rhombohedral yttrium monoaluminate (R32, #155); DFT-PBE; Hill shear modulus 73.43 GPa; Young's modulus E in the Hill approximation 192.7 GPa; C11 302.4 GPa; C12 145.2 GPa; C13 111.7 GPa